- 4-atom Mn cluster on β-Si3N4(10-10) with 4.5 NH2 and 4.5 NH per nm², unreacted on the surface: rev-vdW-DF2 (remark: the same calculation in r2SCAN+rVV10 missed its lab check; may include a change of the surface itself; its magnetic state differs between methods; the flat form isn't level) energy of the heaped or upright form less the flat-lying form -0.36 eV